{"formula": "Ag diffusion along the coincidence interface of Cu(111) with C-terminated 3C-SiC(-1-1-1)", "case": "13:9 supercell match, relative rotation 13.9°, with the strain (-1.4% and -1.4%) applied to SiC", "xc": "RPBE", "remark": "the same calculation in r2SCAN missed its lab check; an idealized interface", "energy of the substitutional Ag above the most stable state of Ag there [eV]": 0.00, "energy of the pair of substitutional Ag and a vacancy on Cu sites above the most stable state of Ag there [eV]": 0.33}
{"formula": "Ag diffusion along the Σ5(310)[001] symmetric tilt GB in bcc Mo", "xc": "RPBE", "remark": "the same calculation in r2SCAN missed its lab check", "energy of the substitutional Ag above the most stable state of Ag there [eV]": 0.00, "energy of the Ag interstitial or interstitialcy above the most stable state of Ag there [eV]": 1.73}